Computed values

1. TiIn$_8$Bi$_8$Sr$_7$Ba$_8$O$_{48}$ (P1): B3LYP net magnetization 0.00 Bohr magnetons per atom
2. Nb$_2$BaRb$_2$O$_7$ (I4/mmm): r2SCAN+rVV10 net magnetization 0.00 Bohr magnetons per atom
3. ZnMgSi$_2$As$_4$ (I-4): HSE06 net magnetization 0.00 Bohr magnetons per atom
4. VMg$_2$O$_3$ (P-3m1): r2SCAN+U net magnetization 0.00 Bohr magnetons per atom
5. La4CuO7 (C2/m): r2SCAN+rVV10 net magnetization 0.00 Bohr magnetons per atom
6. Au$_9$Si$_2$O$_{11}$N (P1): r²SCAN net magnetization 0.00 Bohr magnetons per atom
7. TcTa$_7$Ba$_8$O$_{16}$N$_8$ (P4mm): r²SCAN net magnetization 0.00 Bohr magnetons per atom
8. La$_2$SrTe$_4$ (I-42d): r²SCAN net magnetization 0.00 Bohr magnetons per atom
9. GeSb2Te4 (R3m): vdW-DF-cx net magnetization 0.00 Bohr magnetons per atom
10. DyBr2Cl (C2/m): r2SCAN+rVV10 (remark: 4f moments left out) net magnetization 0.00 Bohr magnetons per atom
11. Sn$_2$SrP$_2$ (R-3m): r2SCAN+rVV10 net magnetization 0.00 Bohr magnetons per atom
12. Pt$_3$Nb$_5$ (Cmmm): r²SCAN net magnetization 0.00 Bohr magnetons per atom